{"compound": "tetragonal La2MnO5Sr", "space_group": "No. 140", "method": "PBE+U", "formation energy [eV per atom]": -3.19}
{"compound": "rhombohedral CoOPtSe", "space_group": "No. 160", "system": "+0.8% biaxial strain in the (0001) plane", "method": "PET-OMat-S (machine-learned potential)", "atomic volume [Å3/atom]": 15.3}